DFT results

a-BN with sp² hybridization, one HF molecule, at one cell's lowest site, centred 2.72 Å from the nearest atom of the undisturbed glass, closest contact H to N 1.74 Å / PBE0-D3(BJ) on r2SCAN+rVV10 geometries (remark: not checked against measurements; the glass is a bond-switching model; for the intact gas, which may also react with the glass) / incorporation energy relative to the isolated gas species (negative if bound): -0.65 eV
Ti2AlN (space group P63/mmc), Cu on Al's site / RPBE on r2SCAN geometries (remark: not checked against measurements) / Cu impurity formation energy, referenced to bulk Cu and bulk Al: 0.92 eV
organosilicate glass (SiCOH) with one methyl group to each Si (modelled as Si22C22O33H66), one N2 molecule, at one cell's lowest site, centred 1.13 Å from the nearest atom of the undisturbed glass, closest contact N to H 2.70 Å / PBE0-D3(BJ) on r2SCAN+rVV10 geometries (remark: not checked against measurements; the glass is a bond-switching model) / incorporation energy relative to the isolated gas species (negative if bound): -0.20 eV
TiB2 (space group P6/mmm), Cu on B's site / RPBE on r2SCAN geometries (remark: not checked against measurements; may not be converged with the cell's size) / Cu impurity formation energy, referenced to bulk Cu and bulk B: 3.59 eV
HfN (space group Fm-3m), F trapped at a vacancy of N, F next to 6 Hf, including the vacancy's formation, F taken from F2 gas, removed N referred to the pure element / RPBE on rescaled r2SCAN geometries (remark: not checked against measurements) / solution energy without ZPE correction: 0.99 eV / heat of solution with the ZPE correction calculated in r2SCAN: 0.99 eV
single interstitial Rh atom in a-TiN, relaxed from the largest voids, mean over sites / PBEsol on r2SCAN geometries (remark: not checked against measurements; a learned potential made the glass) / E_sol (ref. bulk Rh): 0.37 eV
organosilicate glass (SiCOH) with CH3/Si = 2/3 (Si27C18O45H54 model), one Cl2 molecule, at one cell's lowest site, centred 2.87 Å from the nearest atom of the undisturbed glass, closest contact Cl to O 2.72 Å / r2SCAN+rVV10 (remark: not checked against measurements; the glass is a bond-switching model; for the intact gas, which may also react with the glass) / incorporation energy relative to the isolated gas species (negative if bound): -0.45 eV / zero-point energy (ZPE) contribution to the energy of solution: 0.02 eV
NiAl (space group Pm-3m), point defect Mn_{Al} / PBEsol on r2SCAN geometries (remark: not checked against measurements) / Mn impurity formation energy, referenced to bulk Mn and bulk Al: 1.31 eV